Simulation summary

Compound & Symmetry & Theory & Result \\
\hline
La2Ir2In & P4/mbm & r²SCAN & unscreened Drude plasma energy 3.11 eV; smallest principal Drude plasma energy ħω_p 2.72 eV; lowest plasmon energy 12.89 eV; LSPR quality factor −ε′/ε″ (λ = 633 nm) 0.12; solar absorptance of an opaque sample 40 %; visible light transmission (VLT) through a 10 nm film 21 % \\
La8MgAl7O24 & Pm-3m & r²SCAN & unscreened Drude plasma energy 1.27 eV; lowest plasmon energy 0.70 eV; photon-energy span of the clear window above the plasmon 4.32 eV; solar absorptance of an opaque sample 88 %; visible light transmission (VLT) through a 10 nm film 96 %; mean imaginary part of the interband dielectric function from 800 to 2500 nm 0.30 \\